First-principles data

Task: estimate the r2SCAN result for Nb2Zr3Ge3 (P63/mcm, #193).
Answer: N(E) within ~0.4 eV of E_F 0.549 states/eV per atom

Q: What does r2SCAN give for a (110) thin film of Ru3Sc4Si (thickness ≈ 9 Å, indices referred to the ordered cell, Os substituted for the outermost Ru)?
A: The N(E) within ~0.2 eV of E_F is 0.788 states/eV per atom.

Q: What does r2SCAN give for a (1 0 0)-oriented surface of VYGe (P4/nmm, #129) (d_slab = 7.7 Å) (remark: doubtful)?
A: The nearest-neighbor distance averaged over all atoms is 2.657 angstrom, the vertical distance between the film's topmost and bottommost nuclei is 5.935 angstrom and the shortest interatomic distance is 2.510 angstrom.

Task: estimate the r2SCAN result for a (1 1 0)-oriented surface of Zn2PtTa (P4mm, #99) (d_slab = 4.0 Å).
Answer: vacuum work function 4.4 eV